Calculated properties

We ran MACE-MPA-0 (machine-learned potential) on Nb2S2SeTe (space group P3m1) (P3m1 order with 27% unlike pairs) (remark: doubtful: it includes the strain energy of another functional's geometry) and found that its energy relative to the P3m1 order with 23% unlike pairs is -9.047 meV/atom.